Calculated properties

Task: estimate the DFT-PBE result for alpha-WO3 (P4/nmm, #129).
Answer: ΔEf -2.16 eV per atom
When WO3 (P21/c) is measured, the formation enthalpy is -200.84 kcal/mol (298 K, yellow form).

Q: What does DFT (LDA) give for a neutral Te monovacancy (6-fold site) in In3Te4 (R-3m, #166) (in the tellurium-rich limit, using a cell of 28 atoms) (remark: doubtful: it includes the strain energy of another functional's geometry)?
A: The formation enthalpy is 1.59 eV.

Task: estimate the DFT-PBEsol result for the (010) surface of CoAs (Pnma) (3.4 Å film).
Answer: WF 4.94 eV

Task: estimate the AM05 result for a Cu-for-Mg substitution in a sheet of MgI2 (sublattice concentration 1/12).
Answer: total spin magnetic moment of the cell 1 Bohr magnetons and largest local spin magnetic moment μ_spin 0.319 Bohr magnetons

Q: What does DFT-r2SCAN give for Zn substituting for Al (site 1 of 2) in NbNiAl2 (I-4m2) (1 in 18) (remark: doubtful: it includes the strain energy of another functional's geometry)?
A: The ΔE_sub is 0.66 eV.

Task: estimate the DFT-PBE result for the (001) surface of phase V Na2SO4 (6.2 Å thick).
Answer: IP 6.99 eV

Q: What does DFT-HSE06 give for the (11-20) surface of Sn4GeSeTe4 (R3m, #160) (8.8 Å thick)?
A: The IP is 4.88 eV.

Task: estimate the DFT-r2SCAN result for the (110) surface of AlSb (F-43m) (6.6 Å film).
Answer: calculated Eg (direct) 0.675 eV
Measurements on bulk AlSb (F-43m) find a smallest direct gap of 2.22 eV (300 K, optical).